| compound | symmetry | system | functional | remark | result |
|---|---|---|---|---|---|
| In2SbSe | P4/mmm | (110) surface, d_slab = 8.9 Å | HSE06 hybrid DFT | - | calculated VBM–CBM gap 0.00 eV |
| Si4C3Sn | R3m | - | DFT (PBEsol) | - | density of states N(E) averaged over approximately EF ± 0.2 eV 0.136 states/eV per atom; modulus of rigidity (Hill average) 77.04 GPa; Hill Young's modulus EH 196.0 GPa; stiffness matrix element C11 244.5 GPa; stiffness matrix element C12 59.19 GPa; stiffness matrix element C13 91.46 GPa |
| AlIrMo | Imma | - | PET-OMat-S (machine-learned potential) | - | volume per atom 14.9 Å3/atom |
| Ga3TeSeS | - | aluminum atom occupying a gallium lattice site (next to 1 Ga, 1 S and 2 Te) in a sheet, with 16.7% aluminum | HISS | - | calculated widest band gap in the vicinity of the Fermi level 2.690 eV; calculated ε(lowest unoccupied) − ε(highest occupied) 2.690 eV |
| SnAuPd2 | P4/mmm | neutral oxygen interstitial defect, supercell size: 32 atoms | AM05 | - | density of states N(E) averaged over approximately EF ± 0.4 eV 0.410 states/eV per atom |
| SnGeSi4 | P-3m1 | - | optB86b-vdW | - | density of states N(E) averaged over approximately EF ± 0.4 eV 0.125 states/eV per atom |
| InNb6Ta | Pm-3 | neutral antisite niobium on the tantalum sublattice, 32 atoms per supercell, pure elements as reference | SOGGA | doubtful: it includes the strain energy of another functional's geometry | defect formation energy 0.15 eV |
| Al6Au2Pd | Immm | (001) surface, d_slab = 12.6 Å | r2SCAN+rVV10 | - | calculated VBM–CBM gap 0.00 eV |
| Ir3MoTi4 | I4/mmm | (100) surface, d_slab = 8.8 Å | HSE06 hybrid DFT | - | density of states N(E) averaged over approximately EF ± 0.2 eV 0.442 states/eV per atom |
| ZnBaGe | - | slab model of the (11-20) surface, thickness ≈ 9 Å, La substituted for the outermost Ba | DFT (PBEsol) | - | mean nearest-neighbor separation 2.711 angstrom; distance between the outermost atomic planes 6.489 angstrom; nearest-neighbour distance from a substitution site to the rest of the slab 3.188 angstrom |
| AlCu2LaMg | I-4m2 | (100) surface, d_slab = 8.3 Å | HSE06 hybrid DFT | doubtful: it includes the strain energy of another functional's geometry | surface energy γ 1.08 J m-2 |
| Zn2RbBO3Br2 | R32 | neutral antisite zinc on the bromine sublattice, supercell size: 36 atoms | r2SCAN+D3(BJ)-ATM | - | net spin magnetization integrated over the cell 1 μB; largest atomic spin magnetic moment 0.148 μB |